First-principles data

* UBr4F (I4/m): r2SCAN+rVV10 calculated band gap 1.6 eV
* C15H14N4O4 (P-1): HSE06 calculated band gap 2.6 eV
* iron palladium sulfide FePd5S (P4/mmm): HSE06 calculated band gap 0.0 eV
* yttrium silver fluoride Y2AgF7 (R-3m): HSE06 calculated band gap 4.7 eV
* ordered Hf0.5Zr0.5O2 (P-4m2): GW (G₀W₀@r2SCAN) calculated band gap 6.4 eV
* Cs3InP2 (P-1): HSE06 calculated band gap 1.4 eV
* RbSiH5 (Ima2): HSE06 calculated band gap 3.3 eV
* C7H6Cl2N2S (P-1): HSE06 calculated band gap 4.2 eV
* strontium lanthanum yttrium telluride Sr3La3YTe8 (R-3m): HSE06 calculated band gap 0.0 eV
* NiS2O8 (R3): HSE06 calculated band gap 1.4 eV
* Na3Gd2B3O9 (Amm2): HSE06 calculated band gap 5.5 eV
* iron indium chloride Fe2InCl8 (Cm): HSE06 calculated band gap 1.2 eV
* intermetallic FrAuTl2 (Cmcm): HSE06 calculated band gap 0.0 eV
* Co3PdGa4 (Pmmm): r2SCAN calculated band gap 0.0 eV
* rubidium copper mercury chloride Rb3CuHg2Cl9 (P-3m1): r2SCAN+rVV10 calculated band gap 0.0 eV
* Np2H2Br3Cl (P3m1): r2SCAN+rVV10 calculated band gap 1.6 eV
* intermetallic Ru4PdAl5 (P4/mmm): r2SCAN calculated band gap 0.0 eV
* pyrite-type ZnSe2 (Pa-3): GW (G₀W₀@r2SCAN) calculated band gap 1.7 eV
* MgPuF5 (C2/c): HSE06 calculated band gap 3.9 eV
* Sr2PtBi2 (C2/m): HSE06 calculated band gap 0.0 eV
* intermetallic TiCoCuIn (F-43m): r2SCAN calculated band gap 0.0 eV
* potassium cerium telluride KCeTe4 (P4/nbm): HSE06 calculated band gap 1.0 eV
* C40H16Br2N8O2 (C2): HSE06 calculated band gap 1.6 eV
* Nb2O9P2 (Cmce): HSE06 calculated band gap 1.6 eV